Computed values

formula & system & functional & H–N separation for the bond created by the reaction [Å] & H-N Mayer bond order (bond formed by the reaction) \\
\hline
product complex of the gas-phase protolysis Ru(Me-amd)2(CO)2 + HI → Ru(Me-amd)I(CO)2 + HMe-amd & singlet; HMe-amd: N,N'-dimethylacetamidine, Me-amd: N,N'-dimethylacetamidinate & ωB97X-D3(BJ) & 1.01 & 0.91 \\
pre-reaction complex of the gas-phase protonolysis Sc(N(CH₃)₂)3 + N₂H₄ → Sc(N(CH₃)₂)2(NH₂NH) + HN(CH₃)₂ & spin-zero state & ωB97X-D3(BJ) & 2.28 & 0.03 \\